Compound  System  Theory  Highest amido-group spin population (Hirshfeld)  Hirshfeld α − β electron population of the N(CH₃)₂ fragment
gaseous Ti(NH2)3(NMe2)⁺  doublet, cation of: triamido(dimethylamido)titanium  ωB97X-D3(BJ)  0.04  0.93